Computed values

crystal & space group & case & functional & remark & result \\
\hline
gaseous Rh(CO)3(NO) & - & name: tricarbonyl(nitrosyl)rhodium & B2GP-PLYP-D3(BJ)//ωB97X-D3(BJ) & not checked against measurements; the double hybrid and the other functionals disagree; spin-contaminated & adiabatic electron affinity 0.81 eV \\
clean NiAl(110) surface & - & F atom (bonded to Ti) of intact adsorbed TiF4, coverage 1.08 per nm² & RPBE ΔSCF on r2SCAN+rVV10 geometries & not checked against measurements & core-level F 1s binding-energy shift (relative to F bonded to Ti in gaseous TiF4, after adding the adsorbate-free surface's work function) -3.78 eV \\
HfSiO4 & I41/amd & vacancy of O next to a vacancy of Si, charge -3, spin 1/2, about Cs symmetry, nucleus: O with 1 Si at 1.62 Å and 2 Hf at 2.14 to 2.24 Å, 2.14 Å from the atom with the most spin & DD-PBE0 on HSE06 geometries & - & isotropic ¹⁷O hyperfine coupling a -37.1 MHz; axial ¹⁷O hyperfine coupling b (A∥ = a + 2b) -1.60 MHz; net spin on the atom (in its Voronoi cell) 0.018 electrons \\
reaction Mo(N(CH3)2)4* + O* → Mo(CH3NCH2)(N(CH3)2)3* + OH* on Mo(110) & - & - & optB88-vdW//rev-vdW-DF2 & this method puts whole depositions too far uphill & reaction energy (each species adsorbed separately) 0.04 eV \\
fluorinated β-Ga2O3(010), with 11.6 F per nm² & - & ligand transfer F* + HI → I* + HF, which hands I to a top Ga atom (originally bonded to 3 F and 2 O), 1.37 nm² cell & HSE06-D3(BJ)//r2SCAN+rVV10 & r2SCAN+rVV10 missed its lab check on barriers; a higher saddle may lie on the way; the saddle covers only a later part of the step; the saddle covers only part of the step; the saddle may be that of another motion; the surface is metastable, as it has a lower form & reverse barrier (from the adsorbed products) 0.48 eV \\
monoclinic O$_{2}$Zr & - & silicon atom occupying a zirconium lattice site adjacent to a carbon atom occupying an oxygen lattice site (Si$_{Zr}$–C$_{O}$), charge +2, on the O site with 3 Zr at 2.05 to 2.16 Å, atom: Si with 4 O at 1.72 to 1.86 Å and 1 C at 1.85 Å, part of the defect & r²SCAN & - & Bader charge of Si (ground state) 3.07 e \\
reaction [VF(H$_{2}$O)$_{5}$]²⁺ ⇌ [VF(OH)(H$_{2}$O)$_{4}$]⁺ + H⁺ in aqueous solution & - & - & ωB97M-V/C-PCM//B3LYP-D4 with no outer waters and a literature proton hydration energy & the same calculation in ωB97M-V/SMD missed its lab check & pKa at 25 °C -7.7 \\
reaction 2 [AlI3]2(g) + 1/2 [ScI3]2(g) + 6 H2(g) → Al3Sc(s) + AlI3(g) + 12 HI(g) & - & - & ωB97M-V with measured sublimation enthalpies and rev-vdW-DF2's formation energy of the solid & this method missed its lab check & reaction enthalpy at 298 K 13.28 eV \\
wurtzite Zn0.67Mg0.33O with Sn on 4.17% of the cation sites and compensating vacancies on 4.17% of the cation sites & - & stress-free, one quasi-random Zn28Mg16Sn2O48 cell & r2SCAN+rVV10 & - & density 4.778 g/cm³; effective polar phonon frequency (perpendicular to c) 439 cm-1; effective polar phonon frequency (along c) 321 cm-1 \\
perovskite SrTiO$_{3}$ with 6 Sr replaced by La and 6 Ti by Al in a supercell of 8 formula units & - & one quasi-random cell, stress-free, space group Ama2, pseudocubic axes a ≤ b ≤ c & PBEsol on r2SCAN+rVV10 geometries & not checked against measurements & mean Born effective charge of O along a -2.59 e; mean Born effective charge of O along b -2.57 e; mean Born effective charge of O along c -2.57 e \\
Si-Ge oxidation reaction of SiH(GeH$_{3}$)F-GeH$_{3}$ (a molecular model of SiGe) with aqueous peroxyacetic acid & - & 3 further explicit waters, etchant at 1 mol/L, multistep oxidation & ωB97M-V/SMD//B3LYP-D4 & this method missed its lab check & Gibbs energy of the reactant complex relative to the separated reactants (25 °C) 23.2 kJ/mol; Gibbs energy of the intermediate relative to the separated reactants (adduct, 25 °C) 39.7 kJ/mol; Gibbs energy of the second transition state relative to the separated reactants (Ge-O forms, Si-Ge breaks, O-O breaks and 2 H transfers, 25 °C) 77.0 kJ/mol; Gibbs energy of the product complex relative to the separated reactants (25 °C) -441.5 kJ/mol \\
W in place of one Cu atom in the top plane of the Cu(110) surface & - & - & rev-vdW-DF2 & this method missed its lab check on pure metals; magnetic, but relaxed without spin & substitution energy (W taken from solid W, Cu returned to solid Cu) 3.45 eV; segregation energy (from the like site 3.7 Å deep, negative if this site is favored) 1.40 eV \\
H-terminated Si(111) (one H per top Si atom) with 0.9 H per nm² replaced by Cl & - & removal of one surface atom as SiCl(g), 1.15 nm² cell & rev-vdW-DF2//r2SCAN+rVV10 & not checked against measurements; an upper bound & removal energy (at the easiest site found, with any ligands taken from the surface) 5.81 eV \\
Ir & Fm$\bar{3}$m & Ag impurity & optB86b-vdW on r2SCAN geometries & the same calculation in r2SCAN missed its lab check on differences between solutes & equilibrium activation energy of diffusion by vacancies, from its most stable site 4.08 eV \\
ferroelectric LiNbO3 & R3c & Si on Li's site & DD-RSH-CAM & - & distance from the Si atom to its nearest neighbour, O (charge +3) 1.79 Å; displacement of the Si atom from the lattice site (charge +3) 0.26 Å; distance from the Si atom to its nearest neighbour, O (charge +1) 1.74 Å; displacement of the Si atom from the lattice site (charge +1) 0.29 Å \\
free-standing Hf$_{0.5}$Zr$_{0.5}$O$_{2}$ slab (parent phase: polar orthorhombic Pca21, orientation: (011), cation layers: 8) & - & polar axis c, Hf and Zr in alternate planes, with 1 × (O replaced by 2 Cl) on each face per 37 Å² cell, faces named by its polarization as cut & r2SCAN+rVV10 & not checked against measurements; the film left that phase as it relaxed, and what it became depends on the search & effective coordination number in cation layer 7 (counted from the polarization's positive face) 6.7; effective coordination number in cation layer 8 (counted from the polarization's positive face) 5.8 \\